EuSO$_4$·H$_2$O (P1) was studied in r²SCAN, where its formation enthalpy equals -1.89 eV/atom. Within HSE06, Cs$_3$LuCl$_6$ (P2$_1$/c) is found to have a theoretical minimum vertical gap between the valence and conduction bands of 6.77 eV.